When an O-on-C substitution (O_C) in ordered Nb2CSi0.5Ge0.5 (space group No. 187) (1 out of 8) is calculated with DFT-r2SCAN, the average DOS within approximately ±0.4 eV of the Fermi level is 0.372 states/eV per atom.

When ordered Hf2Fe2IrRhAl0.5In1.5 (space group No. 42) is calculated with TPSS (remark: doubtful: it includes the strain energy of another functional's geometry), the formation enthalpy is -0.51 eV/atom.

When a Pt-on-Ir substitution (Pt_Ir) in Ir3Sn7 intermetallic (space group No. 229) (1 out of 12) is calculated with DFT-r2SCAN, the lattice parameter along the a axis is 9.452 Å, the mean distance between the dopant and its 9 nearest neighbours is 2.842 Å and the change in average atomic volume is 0.709 %.

We ran DFT-r2SCAN on the (110) surface of Ti13Ni2 (space group P-1) (8.3 Å film) and found that its work function φ is 3.62 eV.

When the (101) surface of ThFe2Ge2 (space group I4/mmm) (11.3 Å film) is calculated with DFT-r2SCAN, the magnetization M is 0.93 μ_B/atom.

When CdCs2GeS3O (space group No. 1) is calculated with rSCAN (remark: doubtful: it includes the strain energy of another functional's geometry), the mixing energy relative to Cs2CdGeO4 and Cs2CdGeS4 in the I-4 structure is 8.167 meV/atom.

When TaFeGe (tantalum iron germanide) (space group No. 189) is calculated with DFT-PBEsol, the formation enthalpy is -0.37 eV/atom.

We ran DFT-PBEsol on the NbHf2CN2(100) surface (space group No. 107) (thickness t = 9.5 Å) and found that its calculated band gap is 0.00 eV.